When the etch step *HfF4 + HCl(g) → *HfF4-Cl + H (on 1 O) (HCl splitting its H-Cl bond) on non-crystalline HfO$_2$ with 6.7 F atoms per square nanometre (starting geometry around one Hf atom: Hf-O bonds of 1.96, 2.03, 2.03 Å, Hf-F bonds of 2.16, 2.18, 2.25, 2.43 Å, in a cell of 1.19 nm²) is calculated with rev-vdW-DF2//r²SCAN+rVV10 (remark: not checked against measurements; one patch of a glass that a learned potential made; one site of one small amorphous model; the surface is metastable, as it has a lower form), the adsorption energy before reaction (negative if bound) is -0.58 eV.
When the etch step (*O)SiF3 + HF(g) → *OH + SiF4(g) (HF breaking the last Si-O back bond) on (101)-oriented α-cristobalite SiO$_2$ with 4.9 single surface silanol groups per square nanometer (simulation box with 1.63 nm² in-plane area) is calculated with rev-vdW-DF2//r²SCAN+rVV10 (remark: not checked against measurements), the adsorption energy before reaction (negative if bound) is -0.57 eV, the reaction energy (from the separated reactants to the separated products) is -0.07 eV, the reaction energy (from the separated reactants to the adsorbed products, before desorption) is -0.32 eV and the desorption energy of the gaseous product is 0.25 eV.